DFT results

| Crystal | Symmetry | Method | Remark | Excess enthalpy over a mechanical mixture of C2/m Ca<sub>5</sub>P<sub>8</sub> and C2/m Ca<sub>5</sub>As<sub>8</sub> [meV atom⁻¹] |
|---|---|---|---|---|
| Ca<sub>5</sub>AsP<sub>7</sub> | No. 8 | LAK | doubtful: it includes the strain energy of another functional's geometry | 2.298 |